First-principles data

* ordered In0.5Al1.5O3 (P21/m, monoclinic): r²SCAN net magnetization 0.0 Bohr magnetons per atom
* Fe2GaF3 (C2): r²SCAN+U net magnetization 0.0 Bohr magnetons per atom
* KBiFeSbO6 (R3, rhombohedral): r²SCAN net magnetization 0.0 Bohr magnetons per atom
* Fe9Co3Ni4 (Pm-3m, cubic): r²SCAN net magnetization 2.2 Bohr magnetons per atom
* molybdenum mononitride (MoN) (P-6m2, hexagonal): r²SCAN net magnetization 0.0 Bohr magnetons per atom
* KBa2CoO5 (I4/mcm, tetragonal): r²SCAN+U net magnetization 0.6 Bohr magnetons per atom
* tin hypothiodiphosphate (Sn2P2S6) (Cmc21, orthorhombic): r²SCAN+rVV10 net magnetization 0.0 Bohr magnetons per atom
* high-temperature barium germanate: r²SCAN net magnetization 0.0 Bohr magnetons per atom
* cobalt tetrafluoride (CoF4) (Cmce, orthorhombic): r²SCAN+U net magnetization 1.0 Bohr magnetons per atom
* Cs2GeIF5 (R32): r²SCANh net magnetization 0.0 Bohr magnetons per atom
* Ca2Os3B5 (C2, monoclinic): r²SCAN net magnetization 0.0 Bohr magnetons per atom
* CaMn2Sb2 (I4/mmm): r²SCAN+rVV10 net magnetization 0.0 Bohr magnetons per atom
* Li3Ni4MnO8 (P-1, triclinic): r²SCAN (remark: the magnetic order is undecided) net magnetization 0.0 Bohr magnetons per atom
* VCoB8 (P2/m, monoclinic): r²SCAN net magnetization 0.0 Bohr magnetons per atom
* NaNiF4 (Cmc21, orthorhombic): r²SCAN (remark: the magnetic order is undecided) net magnetization 0.2 Bohr magnetons per atom
* PbNiTeO6 (R3, rhombohedral): r²SCAN+U net magnetization 0.0 Bohr magnetons per atom